{"formula": "3R-MoS2", "sg": "R3m", "case": "Ga on Mo's site", "xc": "DD-RSH-CAM", "d_NN(Ga–S) at q = 0 [Å]": 2.44, "gallium displacement from the lattice site in the 0 charge state [Å]": 0.01, "d_NN(Ga–S) at q = -1 [Å]": 2.42, "gallium displacement from the lattice site in the -1 charge state [Å]": 0.01, "d_NN(Ga–S) at q = -2 [Å]": 2.41, "gallium displacement from the lattice site in the -2 charge state [Å]": 0.02}
{"formula": "Gd-doped wurtzite AlN with Gd on 8.33% of cation sites", "case": "uniform switching path through layered-hexagonal, (0001) film, ε_biax = -2%, one quasirandom Al44Gd4N48 cell", "xc": "HSE06 on r2SCAN+rVV10 geometries", "remark": "not checked against measurements", "ΔE_sw (switching barrier) [meV per formula unit]": 574.6}
{"formula": "the reaction Ru(EtCp)* + O* → Ru(cyclo[C(CH2CH3)CCHCHCH])* + OH* on Ru(10-15)", "xc": "harmonic transition-state theory on RPBE//rev-vdW-DF2", "remark": "the barrier may be far too high, as the path may not begin at the reactant's lowest pose", "200 °C forward rate constant per site at unit coverages, log10(k/s⁻¹)": -2.4, "300 °C forward rate constant per site at unit coverages, log10(k/s⁻¹)": 0.3, "400 °C forward rate constant per site at unit coverages, log10(k/s⁻¹)": 2.3, "log10(k_rev/s⁻¹) at 300 °C, per site at unit coverages": 5.6}
{"formula": "amorphous Si3N4 with 4.3 NH2 and 4.3 NH per nm²", "case": "reaction N-H* + Si2Cl6 → N-Si(SiCl3)Cl2* + HCl, 1.16 nm² cell, gas at 10 Pa", "xc": "transition-state theory on HSE06-D3(BJ)//r2SCAN+rVV10", "remark": "r2SCAN+rVV10 missed its lab check on sticking probabilities; its edge-sharing tetrahedra may be unusually reactive; one patch of a glass that a learned potential made; the slab has a lower form", "log10 of the reactive sticking coefficient at 250 °C": -0.1}
{"formula": "bare TiN(100)", "case": "reaction [C4H9S]* + MoCl5 → Cl* + [C4H9S]MoCl4 at a full inhibitor layer of butanethiol (bound by BuSH → C4H9S* + ½ H2; 5.6 per nm²), less one molecule per cell,, 1.78 nm² cell", "xc": "rev-vdW-DF2//r2SCAN+rVV10", "remark": "not checked against measurements; other bonds change too; the reference layer relaxed to a lower form", "reaction energy between isolated reactants and isolated products [eV]": -0.42}
{"formula": "amorphous In-Ga-Zn-O (In:Ga:Zn = 10:1:1)", "case": "O atom (bonded to 3 In and 1 Ga; 3.96 Å from the defect) at interstitial H (charge +1; as a hydroxyl; nearest metals Zn at 2.4 Å, In at 2.6 Å, Ga at 2.6 Å, In at 2.7 Å and In at 2.8 Å)", "xc": "r2SCAN meta-GGA", "remark": "not checked against measurements; a learned potential made the glass; without the cell's charged background, about 0.2 eV higher per unit of positive charge; with the core hole its sign may differ", "O 1s binding energy shift in the initial-state approximation, relative to the O mean in the pristine film [eV]": 0.31, "O 1s binding energy shift in the initial-state approximation, relative to the same atom without the defect [eV]": 0.24}
{"formula": "the gas-phase ion-pair formation e⁻ + AlMe(SiMe3) → AlMe⁺ + SiMe3⁻ + e⁻", "xc": "CCSD(T)//ωB97X-D3(BJ)", "remark": "not checked against measurements", "thermochemical threshold at 0 K [eV]": 8.32}
{"formula": "fluorine-passivated β-Ga2O3(010) with 11.6 fluorine atoms per nm²", "case": "reaction Ga(OiPr)3* → Ga vacancy + Ga(OiPr)3(g) at a top Ga atom (originally bonded to 3 F and 2 O), 1.37 nm² surface cell", "xc": "RPBE//r2SCAN+rVV10", "remark": "not checked against measurements; a state may be metastable; the surface is metastable, as it has a lower form", "E_des of the etch product [eV]": 1.22}